With r2SCAN+rVV10, we obtain for Sr5CaS6 [C2/m] a mean Bader basin volume (Sr) of 18.6 Å³, a mean Bader basin volume (Ca) of 14.0 Å³ and a mean Bader basin volume (S) of 35.1 Å³.

Calculations on KTlO [C2/m] with r2SCAN meta-GGA yield a mean Bader basin volume (K) of 21.0 Å³, a mean Bader basin volume (Tl) of 34.0 Å³ and a mean Bader basin volume (O) of 15.4 Å³.

With r2SCAN meta-GGA, we obtain for Ba2AgGa3Ge4 [P-4m2] a mean Bader basin volume (Ba) of 26.0 Å³, a mean Bader basin volume (Ag) of 21.8 Å³, a mean Bader basin volume (Ga) of 19.4 Å³ and a mean Bader basin volume (Ge) of 24.2 Å³.

With r2SCAN+rVV10, we obtain for Cs3SrCd2Cl9 [P-3m1] a mean Bader basin volume (Cs) of 38.9 Å³, a mean Bader basin volume (Sr) of 17.6 Å³, a mean Bader basin volume (Cd) of 15.4 Å³ and a mean Bader basin volume (Cl) of 32.5 Å³.

Calculations on Ca3PdGa3Sn2 [P-62m] with r2SCAN meta-GGA yield a mean Bader basin volume (Ca) of 14.2 Å³, a mean Bader basin volume (Pd) of 25.2 Å³, a mean Bader basin volume (Ga) of 21.8 Å³ and a mean Bader basin volume (Sn) of 35.4 Å³.

Calculations on CsAlP2TeS6 [C2] with r2SCAN+rVV10 yield a mean Bader basin volume (Cs) of 38.9 Å³, a mean Bader basin volume (Al) of 4.8 Å³, a mean Bader basin volume (P) of 12.3 Å³, a mean Bader basin volume (Te) of 33.6 Å³ and a mean Bader basin volume (S) of 31.7 Å³.

With r2SCAN+rVV10, we obtain for MgInGaSe4 [I-4] a mean Bader basin volume (Mg) of 6.9 Å³, a mean Bader basin volume (In) of 20.8 Å³, a mean Bader basin volume (Ga) of 14.6 Å³ and a mean Bader basin volume (Se) of 35.6 Å³.

With r2SCAN meta-GGA, we obtain for yttrium metaborate [Pca2_1] a mean Bader basin volume (Y) of 12.9 Å³, a mean Bader basin volume (B) of 1.1 Å³ and a mean Bader basin volume (O) of 11.4 Å³.

Calculations on Pd5ZnSi [P4/mmm] with r2SCAN meta-GGA yield a mean Bader basin volume (Pd) of 16.6 Å³, a mean Bader basin volume (Zn) of 11.6 Å³ and a mean Bader basin volume (Si) of 9.7 Å³.

Calculations on CaRhPdAl5 [Imm2] with r2SCAN meta-GGA yield a mean Bader basin volume (Ca) of 14.5 Å³, a mean Bader basin volume (Rh) of 36.4 Å³, a mean Bader basin volume (Pd) of 34.4 Å³ and a mean Bader basin volume (Al) of 11.8 Å³.

With r2SCAN+rVV10, we obtain for ScIrCl6 [C2] a mean Bader basin volume (Sc) of 9.5 Å³, a mean Bader basin volume (Ir) of 14.8 Å³ and a mean Bader basin volume (Cl) of 27.0 Å³.

Calculations on Cs3InSe3 [C2/m] with r2SCAN+rVV10 yield a mean Bader basin volume (Cs) of 41.0 Å³, a mean Bader basin volume (In) of 21.1 Å³ and a mean Bader basin volume (Se) of 44.9 Å³.